DFT results

1. RuOF4(ads) → RuF4(ads) + O(ads) on Ru(0001) at an O precoverage of 9.8 nm⁻², 1.02 nm² cell: harmonic transition-state theory on optB88-vdW//rev-vdW-DF2 (remark: the same calculation in rev-vdW-DF2 missed its lab check on clean surfaces' barriers; may be too fast, as any rise to the separated fragments isn't counted) log10 of the reaction probability per collision from the gas (300 °C, if the layer doesn't block it) 0.0
2. SiH(CH<sub>3</sub>)<sub>3</sub>* → SiH(CH<sub>3</sub>)<sub>2</sub>* + CH<sub>3</sub>* on Ir(111) precovered with 11.6 F atoms/nm², slab cell with a surface area of 1.03 nm²: harmonic transition-state theory on RPBE//rev-vdW-DF2 (remark: any barrier to entering the layer is left out; only an estimate, as no saddle converged; may be too fast, as any rise to the separated fragments isn't counted) log10 of the reaction probability per collision from the gas (300 °C, if the layer doesn't block it) -9.4
3. elementary step HCHO* → CH<sub>2</sub>* + O* on Br-covered Mo(110) with 6.2 preadsorbed Br atoms per nm², slab cell with a surface area of 1.12 nm²: harmonic transition-state theory on optB88-vdW//rev-vdW-DF2 (remark: the same calculation in rev-vdW-DF2 missed its lab check on clean surfaces' barriers; any barrier to entering the layer is left out) log10 of the reaction probability per collision from the gas (300 °C, if the layer doesn't block it) 0.0